Computed values

Crystal, Symmetry, Case, Functional, Remark, Specific surface energy [J m-2]
W2IrPt, P4/mmm, "(110) surface, 9.6 Å thick layer", DFT (PBEsol), -, 3.48
Hf3Ni2Zn9, Immm, "(010) surface, 9.1 Å thick layer", PET-OMat-S (machine-learned potential), -, 1.35
Nb3W4Mo, P4mm, "(110) surface, 11.2 Å thick layer", r2SCAN+D3(BJ)-ATM+SOC, doubtful: it includes the strain energy of another functional's geometry, 3.25
CaTi2Ir2, I4/mmm, "(100) surface, 4.2 Å film", r2SCAN+SOC, doubtful: it includes the strain energy of another functional's geometry, 1.66
HfNbTi2C4, Cm, "(010) surface, 7.8 Å thick layer", r2SCAN meta-GGA, -, 3.64
ZrAuIn, P6_3mc, "(11-20) surface, 4.6 Å thick layer", r2SCAN meta-GGA, -, 1.31
Au3Cu2Ge, P4/mmm, "(110) surface, 8.8 Å thick layer", SCAN+rVV10, doubtful: it includes the strain energy of another functional's geometry, 1.14
Sc2ZnN, Cmcm, "(001) surface, 6.6 Å thick layer", HISS, doubtful: it includes the strain energy of another functional's geometry, 1.48
BaAuGa, P2_13, "(001) surface, 6.9 Å thick layer", r2SCAN meta-GGA, -, 0.75
Ti2FePtSb2, I-42d, "(110) surface, 8.5 Å thick layer", HSE06 hybrid DFT, -, 1.70
BaPt2In, P63/mmc, "(10-10) surface, 4.0 Å film", r2SCAN+SOC, doubtful: it includes the strain energy of another functional's geometry, 1.09
Sc2Zr3C4, C2/m, "(110) surface, 12.5 Å thick layer", HSE06 hybrid DFT, doubtful: it includes the strain energy of another functional's geometry, 2.93
GeSc2Te4, I-4m2, "(100) surface, 11.6 Å thick layer", HSE06 hybrid DFT, -, 0.18
Sc5SiSe4, I4/m, "(100) surface, 4.3 Å thick layer", r2SCAN meta-GGA, -, 0.96
Nb6Mo5Ge, Immm, "(001) surface, 20.3 Å thick layer", r2SCAN+SOC, doubtful: it includes the strain energy of another functional's geometry, 2.90
Sc5PtAu4, P4/mmm, "(101) surface, 6.6 Å film", MACE-MPA-0 (machine-learned potential), -, 1.24
Hf4ZnGa, P4/mcc, "(101) surface, 4.0 Å thick layer", PET-OMat-S (machine-learned potential), -, 1.65
Zr2Ni2Ag, P4/mbm, "(101) surface, 8.9 Å film", DFT-LDA, doubtful: it includes the strain energy of another functional's geometry, 2.24
SrNiGe2, R-3m, "(11-20) surface, 6.0 Å thick layer", r2SCAN meta-GGA, -, 0.89
Nb8Au, I4/mmm, "(110) surface, 6.8 Å thick layer", r2SCAN meta-GGA, -, 2.67
SnAs, P63/mmc, "(10-10) surface, 6.9 Å film", r2SCAN meta-GGA, -, 0.50
L10 AuCu, P4/mmm, "(101) surface, 11.1 Å thick layer", EAM (force field), -, 1.33
TiVC2, P63/mmc, "(11-20) surface, 4.5 Å film", DFT (PBEsol), -, 3.47
ordered Sc0.5Ga0.5N, R-3m, "(10-10) surface, 5.4 Å thick layer", DFT (PBEsol), -, 1.62